Ru_Si substitutional defect at the coincidence-site interface of tetragonal-phase MoSi$_2$(110) and Ti-terminated TiN(111), solute coverage 1 atom per 0.71 nm², 4:9 coincidence cell, 0.1° rotation, TiN strained 0.9% and 0.6% | r2SCAN (remark: this method missed its lab check; an idealized interface, with no sites tried inside the TiN; may not be fully relaxed; the conductor would break within itself first) | Rice-Wang change in cleavage work per impurity atom (negative when embrittling), impurity left on the MoSi$_2$ side of the cleaved interface -0.72 eV | ΔW$_{sep}$ (solute on the MoSi$_2$ fracture surface) -0.16 J/m²
Sn segregated at the Σ5 (310)[001] symmetric tilt grain boundary in fcc Ir, area per solute atom of 0.94 nm² | RPBE (remark: only its sign in r2SCAN was checked against measurements) | Rice-Wang embrittlement energy per solute atom, signed negative for embrittlers and positive for cohesion enhancers, solute at its lowest-energy site on either fracture surface -1.80 eV
Ru(0001)/bcc Ta(110) CSL heterointerface containing Mn, 0.76 nm² of interface per solute atom, supercell with 6:5 surface cells, rotation angle 19.5°, in-plane strains in Ta of 0.2% and -1.8% | PBEsol (remark: the same calculation in r2SCAN missed its lab check; an idealized interface, with no sites tried inside the Ta; the conductor would break within itself first) | solute-induced change in the work of separation per solute atom in the Rice-Wang model, solute on the Ta side after fracture (negative = embrittling) 0.86 eV
Cu at the Σ5 (310)[001] symmetric tilt grain boundary in bcc W, one solute atom per 0.79 nm² | RPBE (remark: only its sign in r2SCAN was checked against measurements) | Rice-Wang embrittlement energy per solute atom, signed negative for embrittlers and positive for cohesion enhancers, solute at its lowest-energy site on either fracture surface -1.49 eV
Zn impurity at the coincidence-matched Mo(110)/bilayer-graphene heterointerface, one solute per 1.12 nm² of interface, 16:22 surface-cell match, rotation angle 6.2°, graphene under -0.1% and -2.6% in-plane strain | rev-vdW-DF2 (remark: the same calculation in r2SCAN missed its lab check; an idealized interface, with no sites tried inside the graphene) | Rice–Wang ΔW$_{sep}$ per solute atom (solute on the graphene fracture surface, < 0 if embrittling) 1.44 eV
Ru segregant at the Ta-terminated Ir(111)/WC-type TaN(0001) coincidence interface, solute coverage 1 atom per 1.02 nm², 16:13 coincidence cell, 13.9° rotation, TaN strained 2.7% and 2.7% | r2SCAN (remark: this method missed its lab check; an idealized interface, with no sites tried inside the TaN; the host has moments that may be an artifact; the conductor would break within itself first) | Rice-Wang change in cleavage work per impurity atom (negative when embrittling), impurity left on the TaN side of the cleaved interface -0.37 eV | ΔW$_{sep}$ (solute on the TaN fracture surface) -0.06 J/m²
Ru-for-Mo substitution at the commensurate tetragonal MoSi$_2$(110)/β-Si$_3$N$_4$(0001) interface, solute coverage 1 atom per 0.53 nm², 3:1 coincidence cell, 29.9° rotation, Si$_3$N$_4$ strained 3.1% and 2.8% | PBEsol (remark: the same calculation in r2SCAN missed its lab check; an idealized interface, with no sites tried inside the Si3N4; the fracture surfaces are metastable; includes a transfer of charge that parted faces wouldn't have) | Rice-Wang change in cleavage work per impurity atom (negative when embrittling), impurity left on the Si$_3$N$_4$ side of the cleaved interface 5.44 eV
Cr at the hcp Ru (21$\bar{3}$1) twin grain boundary, area per solute atom of 0.93 nm² | PBEsol (remark: only its sign in r2SCAN was checked against measurements) | Rice-Wang embrittlement energy per solute atom, signed negative for embrittlers and positive for cohesion enhancers, solute at its lowest-energy site on either fracture surface 0.27 eV
Si at the Σ13 symmetric tilt grain boundary of fcc Cu with boundary plane (431) and tilt axis [$\bar{1}$11], area per solute atom of 0.98 nm² | RPBE (remark: only its sign in r2SCAN was checked against measurements) | solute-induced change in the work of separation per solute atom in the Rice-Wang model, solute staying where cleavage leaves it (negative = embrittling) 0.04 eV
interstitial C at the coincidence interface of Si-terminated CoSi2(111) with two sheets of graphene, one solute per 1.10 nm² of interface, 3:7 surface-cell match, rotation angle 10.9°, graphene under 0.1% and 0.1% in-plane strain | RPBE+D4 (remark: the same calculation in r2SCAN missed its lab check; an idealized interface, with no sites tried inside the graphene; it's nearly two separate defects in one place; on the faces it's nearly two separate defects) | Rice–Wang ΔW$_{sep}$ per solute atom (solute on the graphene fracture surface, < 0 if embrittling) 5.46 eV
Co substituting for Rh at the Σ3 (112)[1-10] symmetric tilt grain boundary in CsCl-type RhAl, one solute atom per 0.87 nm² | PBEsol (remark: not checked against measurements) | solute-induced change in the work of separation per solute atom in the Rice-Wang model, solute staying where cleavage leaves it (negative = embrittling) 0.22 eV
Pd at the Mo(110)/Ru(0001) coincidence interface, 1.05 nm² of interface per solute atom, supercell with 15:16 surface cells, rotation angle 24.7°, in-plane strains in Ru of 3% and 0.9% | r2SCAN (remark: this method missed its lab check; an idealized interface, with no sites tried inside the Ru) | solute-induced change in the work of separation per solute atom in the Rice-Wang model, solute on the Mo side after fracture (negative = embrittling) -0.61 eV | solute-induced change in work of separation, with the solute on the Mo side after fracture -0.09 J/m²
Re at the Σ5 (001) twist grain boundary in fcc Rh, area per solute atom of 0.72 nm² | PBEsol (remark: only its sign in r2SCAN was checked against measurements) | Rice-Wang embrittlement energy per solute atom, signed negative for embrittlers and positive for cohesion enhancers, solute at its lowest-energy site on either fracture surface -0.15 eV
In segregant at the Ta-terminated Mo(110)/WC-type TaN(0001) coincidence interface, solute coverage 1 atom per 1.05 nm², 15:14 coincidence cell, 0.4° rotation, TaN strained 1.4% and -0.7% | PBEsol (remark: the same calculation in r2SCAN missed its lab check; an idealized interface, with no sites tried inside the TaN) | Rice-Wang change in cleavage work per impurity atom (negative when embrittling), impurity left on the TaN side of the cleaved interface -1.20 eV
Ta(Si) Σ3 (111)/[1$\bar{1}$0] symmetric tilt grain boundary, bcc Ta host with Si at the boundary, area per solute atom of 0.76 nm² | RPBE (remark: only its sign in r2SCAN was checked against measurements) | Rice-Wang embrittlement energy per solute atom, signed negative for embrittlers and positive for cohesion enhancers, solute at its lowest-energy site on either fracture surface 0.15 eV
tetragonal WSi$_2$(110) ∥ 3C-SiC(111) (Si-terminated) coincidence interface with Al on an Si site, solute coverage 1 atom per 0.71 nm², 4:9 coincidence cell, 0.2° rotation, SiC strained -1.7% and -2.5% | PBEsol (remark: the same calculation in r2SCAN missed its lab check; an idealized interface, with no sites tried inside the SiC; includes a transfer of charge that parted faces wouldn't have) | Rice-Wang change in cleavage work per impurity atom (negative when embrittling), impurity left on the SiC side of the cleaved interface -0.13 eV